Q: What does HSE06 give for the (010) surface of FeBi2HfO6 (space group P21/c) (12.0 Å film)?
A: The theoretical band gap is 2.64 eV.

Q: What does HSE12s give for the ScRhSi3 (100) surface (space group Cmmm) (thickness t = 7.8 Å)?
A: The theoretical band gap is 0.00 eV.

Q: What does r2SCAN+rVV10 give for a 2D form of HfSeH2 (space group R-3m) (1-layer-thick film)?
A: The theoretical band gap is 1.16 eV.

Task: estimate the HSE06 result for the TaMo (100) surface (space group C2/m) (thickness t = 7.9 Å).
Answer: theoretical band gap 0.00 eV

Q: What does HSE06 give for VPt (space group P4/mmm)?
A: The theoretical band gap is 0.00 eV.

Task: estimate the r2SCAN+rVV10 result for a 2D form of CoSbS3 (space group C2/m) (2-layer stack) (remark: doubtful: the gap is so narrow that the bands may be crossed or inverted).
Answer: theoretical band gap 0.03 eV

Q: What does PBEsol give for NbPd2 (space group Immm)?
A: The theoretical band gap is 0.00 eV.

Q: What does BEEF-vdW give for SrMgC4 (space group C2/m)?
A: The theoretical band gap is 1.90 eV.

Task: estimate the HSE12s result for the V4CrMn (110) surface (space group P4/mmm) (thickness t = 4.1 Å).
Answer: theoretical band gap 0.00 eV

Q: What does TASK give for LiLuTe2 (space group P-3m1)?
A: The theoretical band gap is 2.02 eV.

Task: estimate the B3PW91 result for K2NH5 (space group Cm).
Answer: theoretical band gap 5.13 eV

Measurements on bulk HfSe2 (P-3m1) find a band gap of 1.1 eV.
Q: What does rVV10 give for a 2D form of HfSe2 (space group R-3m) (2-layer stack)?
A: The theoretical band gap is 0.51 eV.

Task: estimate the PBEsol result for Ca2Al3GaB4O14 (space group R3).
Answer: theoretical band gap 4.59 eV

Q: What does HSE06 give for the Sc4RhPd2Au (10-10) surface (space group R-3m) (thickness t = 4.0 Å)?
A: The theoretical band gap is 0.00 eV.

Q: What does r2SCAN+rVV10 give for the CoNi2InSb (11-20) surface (space group P-6m2) (thickness t = 4.1 Å)?
A: The theoretical band gap is 0.00 eV.

Task: estimate the HSE06 result for Rh4Ni3PtGe4 (space group P-43m).
Answer: theoretical band gap 0.00 eV